r2SCAN+rVV10 run on Ga3V(OH)12 (P1) finished: volume = 7.2 Å³ per atom